Calculated properties

Within r2SCAN+rVV10, RaRhCuH6 (radium rhodium copper hydride) (C2/m, no. 12) is found to have an enthalpy of formation of -0.36 eV atom⁻¹.
Within r2SCAN+rVV10, VNi3P3 (vanadium nickel phosphide) (Cmcm, no. 63) is found to have an enthalpy of formation of -0.58 eV atom⁻¹.
Within r2SCAN, Ba3MgO4 (Pmc21) is found to have an enthalpy of formation of -2.74 eV atom⁻¹.
Within r2SCAN, hafnium(IV) nitride (Pnma, no. 62) is found to have an enthalpy of formation of -1.80 eV atom⁻¹.